Within PBEsol, the MoGeSi(1 0 0) surface (I4mm, no. 107) (8.1 Å thick) is found to have a mean nearest-neighbour distance of 2.580 Å, a slab thickness d between the centres of the outermost atoms of 6.599 Å and a min. internuclear distance of 2.520 Å.
The (100) surface of Pb2SSe (P4/nmm) (8.6 Å film) was studied in PBEsol, where its mean nearest-neighbour distance equals 2.786 Å, its slab thickness d between the centres of the outermost atoms equals 6.452 Å and its min. internuclear distance equals 2.732 Å.